Q: What does ωB97M-V/SMD//B3LYP-D4 give for the aqueous cleavage of the Ti-N bond of TiF3-NHTi(OH)3 (a cluster model of the oxidised surface of a nitride of Ti) by HF2⁻ (3 further explicit waters, etchant at 1 mol/L, a path on which the metal first binds the new group) (remark: this method missed its lab check; includes the metal's uptake of water; the metal may hold too few waters; forms with a further bridge, which can be much lower, were left out)?
A: The Gibbs energy of the reactant complex relative to the separated reactants (25 °C) is -82.7 kJ/mol, the Gibbs energy of the first transition state relative to the separated reactants (Ti-F forms and H transfer, 25 °C) is -54.2 kJ/mol, the Gibbs energy of the intermediate relative to the separated reactants (with the bond whole and a new group other than water on the metal, 25 °C) is -113.3 kJ/mol, the Gibbs energy of the second transition state relative to the separated reactants (Ti-N breaks, 25 °C) is -64.1 kJ/mol and the Gibbs energy of the product complex relative to the separated reactants (25 °C) is -205.3 kJ/mol.

Task: estimate the PBE0-D3(BJ)/SMD//B3LYP-D4 result for the aqueous Hf(OH)F<sub>2</sub>-OHf(OH)<sub>3</sub> + H<sub>3</sub>PO<sub>4</sub> reaction (Hf–O cleavage, HfO<sub>2</sub> cluster model) (3 added explicit waters, c(etchant) = 1 mol/L, via initial addition of the new group to the metal) (remark: this method missed its lab check; includes the metal's uptake of water; the metal may hold too few waters; forms with a further bridge, which can be much lower, were left out).
Answer: Gibbs energy of the reactant complex relative to the separated reactants (25 °C) -100.6 kJ/mol, Gibbs energy of the first transition state relative to the separated reactants (Hf-O forms, 25 °C) -82.8 kJ/mol, Gibbs energy of the first intermediate relative to the separated reactants (with the bond whole and a new group other than water on the metal, 25 °C) -136.0 kJ/mol, Gibbs energy of the second intermediate relative to the separated reactants (with the bond whole and a new group other than water on the metal, 25 °C) -96.3 kJ/mol and Gibbs energy of the product complex relative to the separated reactants (25 °C) -116.6 kJ/mol

Task: estimate the ωB97M-V/SMD//B3LYP-D4 result for neutral hydrolysis of the Sn–N bond of Sn(OH)<sub>3</sub>-NHSn(OH)<sub>3</sub> (a model cluster for the oxidized tin nitride surface) in water (3 extra explicit H2O, pure water, hydrolysis reaction) (remark: this method missed its lab check; includes the metal's uptake of water; the metal may hold too few waters; forms with a further bridge, which can be much lower, were left out).
Answer: Gibbs energy of the reactant complex relative to the separated reactants (25 °C) -107.5 kJ/mol and Gibbs energy of the product complex relative to the separated reactants (25 °C) -110.9 kJ/mol

Q: What does ωB97M-V/SMD//B3LYP-D4 give for the aqueous cleavage of the Si-C bond of SiF3-CH2SiH3 (a cluster model of SiC or SiCO) by F⁻ with NH4⁺ (1 M pre-complexed etchant, +3 explicit H2O, associative route) (remark: this method missed its lab check)?
A: The Gibbs energy of the reactant complex relative to the separated reactants (25 °C) is 48.8 kJ/mol, the Gibbs energy of the first transition state relative to the separated reactants (Si-F forms and Si-O forms, 25 °C) is 75.5 kJ/mol, the Gibbs energy of the intermediate relative to the separated reactants (adduct, 25 °C) is 8.5 kJ/mol, the Gibbs energy of the second transition state relative to the separated reactants (Si-C breaks and H transfer, 25 °C) is 112.2 kJ/mol and the Gibbs energy of the product complex relative to the separated reactants (25 °C) is -102.1 kJ/mol.